Formula  Space group  Method  Remark  Maximum zone-center phonon frequency (no LO-TO splitting) [1/cm]
strontium zinc oxide Sr3ZnO4  No. 221  MACE-MPA-0 (machine-learned potential)  without LO-TO splitting  338
Pt3Se2  R32  SevenNet-l3i5 (machine-learned potential)  without LO-TO splitting  178
magnesium cadmium zinc selenide MgCdZn2Se4  No. 121  DFT-PBEsol  without LO-TO splitting  302
Zn5In2O8  I-4m2  SevenNet-0 (machine-learned potential)  without LO-TO splitting  559
Mg-Zr-Pt compound MgZr2Pt9  No. 123  SevenNet-l3i5 (machine-learned potential)  without LO-TO splitting  263
Fe-Co-Pt-Ni compound Fe2CoPtNi2  No. 99  DFT (LDA)  without LO-TO splitting  291
Nb-Co-Ni-Cu compound NbCoNiCu  No. 47  SevenNet-0 (machine-learned potential)  doubtful: it relaxed to a cell whose proportions differ from the given one's by over 8%; without LO-TO splitting  217
Mn-Ni-In compound MnNi6In  No. 123  SevenNet-0 (machine-learned potential)  without LO-TO splitting  248